We ran r²SCAN with spin–orbit coupling on Ga3Te3I [No. 62] and found that its valence-band spin splitting is 0.00 meV, its linear spin-splitting coefficient for holes is 0.00 eV Å, its conduction band spin-splitting energy is 0.00 meV and its spin-splitting strength α in the conduction band is 0.00 eV Å.
We ran r²SCAN with spin–orbit coupling on C6H12CaO14P2 [P-1] and found that its valence-band spin splitting is 0.00 meV, its linear spin-splitting coefficient for holes is 0.00 eV Å, its conduction band spin-splitting energy is 0.00 meV and its spin-splitting strength α in the conduction band is 0.00 eV Å.
When C28H16N4O2S2 [No. 2] is calculated with r²SCAN with spin–orbit coupling, the valence-band spin splitting is 0.00 meV, the linear spin-splitting coefficient for holes is 0.00 eV Å, the conduction band spin-splitting energy is 0.00 meV and the spin-splitting strength α in the conduction band is 0.00 eV Å.
When melilite-type Ca2MgGe2O7 is calculated with r²SCAN with spin–orbit coupling, the valence-band spin splitting is 4 meV and the conduction band spin-splitting energy is 0.00 meV.
When Hg3AsS4Cl [No. 186] is calculated with r²SCAN with spin–orbit coupling, the valence-band spin splitting is 7 meV and the conduction band spin-splitting energy is 3 meV.
When C5H6Br2N2 [No. 64] is calculated with r²SCAN with spin–orbit coupling, the valence-band spin splitting is 0.00 meV, the linear spin-splitting coefficient for holes is 0.00 eV Å, the conduction band spin-splitting energy is 0.00 meV and the spin-splitting strength α in the conduction band is 0.00 eV Å.
We ran r²SCAN with spin–orbit coupling on K3MoN3 [No. 63] and found that its valence-band spin splitting is 0.00 meV, its linear spin-splitting coefficient for holes is 0.00 eV Å, its conduction band spin-splitting energy is 0.00 meV and its spin-splitting strength α in the conduction band is 0.00 eV Å.
We ran r²SCAN with spin–orbit coupling on Au2SnS3 [Cmc21] and found that its valence-band spin splitting is 0.00 meV and its conduction band spin-splitting energy is 5 meV.
We ran r²SCAN with spin–orbit coupling on Ba3OTe2 [No. 62] and found that its valence-band spin splitting is 0.00 meV, its linear spin-splitting coefficient for holes is 0.00 eV Å, its conduction band spin-splitting energy is 0.00 meV and its spin-splitting strength α in the conduction band is 0.00 eV Å.
We ran r²SCAN with spin–orbit coupling on Na2Zn(CO3)2 [R-3] and found that its valence-band spin splitting is 0.00 meV, its linear spin-splitting coefficient for holes is 0.00 eV Å, its conduction band spin-splitting energy is 0.00 meV and its spin-splitting strength α in the conduction band is 0.00 eV Å.
When BaLu2O4 [No. 63] is calculated with r²SCAN with spin–orbit coupling, the valence-band spin splitting is 0.00 meV, the linear spin-splitting coefficient for holes is 0.00 eV Å, the conduction band spin-splitting energy is 0.00 meV and the spin-splitting strength α in the conduction band is 0.00 eV Å.
We ran r²SCAN with spin–orbit coupling on C28H18N4O4S4 [P-1] and found that its valence-band spin splitting is 0.00 meV, its linear spin-splitting coefficient for holes is 0.00 eV Å, its conduction band spin-splitting energy is 0.00 meV and its spin-splitting strength α in the conduction band is 0.00 eV Å.
We ran r²SCAN with spin–orbit coupling on Zn(NH3)2Cl2 [No. 46] and found that its valence-band spin splitting is 0.00 meV and its conduction band spin-splitting energy is 0.00 meV.
When SrCaMgAs2 [No. 36] is calculated with r²SCAN with spin–orbit coupling, the valence-band spin splitting is 21 meV, the linear spin-splitting coefficient for holes is 0.29 eV Å and the conduction band spin-splitting energy is 0.00 meV.
When Sr3ZrF10 [No. 63] is calculated with r²SCAN with spin–orbit coupling, the valence-band spin splitting is 0.00 meV, the linear spin-splitting coefficient for holes is 0.00 eV Å, the conduction band spin-splitting energy is 0.00 meV and the spin-splitting strength α in the conduction band is 0.00 eV Å.
We ran r²SCAN with spin–orbit coupling on TlThTe2Br [No. 11] and found that its valence-band spin splitting is 0.00 meV, its linear spin-splitting coefficient for holes is 0.00 eV Å, its conduction band spin-splitting energy is 0.00 meV and its spin-splitting strength α in the conduction band is 0.00 eV Å.
We ran r²SCAN with spin–orbit coupling on C16H17N5O2 [No. 9] and found that its valence-band spin splitting is 0.00 meV and its conduction band spin-splitting energy is 0.00 meV.
We ran r²SCAN with spin–orbit coupling on PHSF2 [No. 14] and found that its valence-band spin splitting is 0.00 meV, its linear spin-splitting coefficient for holes is 0.00 eV Å, its conduction band spin-splitting energy is 0.00 meV and its spin-splitting strength α in the conduction band is 0.00 eV Å.
When Mg2(Se2O5)(SeO3) [P-1] is calculated with r²SCAN with spin–orbit coupling, the valence-band spin splitting is 0.00 meV, the linear spin-splitting coefficient for holes is 0.00 eV Å, the conduction band spin-splitting energy is 0.00 meV and the spin-splitting strength α in the conduction band is 0.00 eV Å.
We ran r²SCAN with spin–orbit coupling on C26H26Cd2N4O10 [No. 2] and found that its valence-band spin splitting is 0.00 meV, its linear spin-splitting coefficient for holes is 0.00 eV Å, its conduction band spin-splitting energy is 0.00 meV and its spin-splitting strength α in the conduction band is 0.00 eV Å.
When Zn2InPN4 [No. 31] is calculated with r²SCAN with spin–orbit coupling, the valence-band spin splitting is 0.00 meV and the conduction band spin-splitting energy is 0.00 meV.
We ran r²SCAN with spin–orbit coupling on RbAg2Cl3 [No. 71] and found that its valence-band spin splitting is 0.00 meV, its linear spin-splitting coefficient for holes is 0.00 eV Å, its conduction band spin-splitting energy is 0.00 meV and its spin-splitting strength α in the conduction band is 0.00 eV Å.
We ran r²SCAN with spin–orbit coupling on Na2BaOTe [P4/mmm] and found that its valence-band spin splitting is 0.00 meV, its linear spin-splitting coefficient for holes is 0.00 eV Å, its conduction band spin-splitting energy is 0.00 meV and its spin-splitting strength α in the conduction band is 0.00 eV Å.
We ran r²SCAN with spin–orbit coupling on CsCdHSe2 [No. 67] and found that its valence-band spin splitting is 0.00 meV, its linear spin-splitting coefficient for holes is 0.00 eV Å, its conduction band spin-splitting energy is 0.00 meV and its spin-splitting strength α in the conduction band is 0.00 eV Å.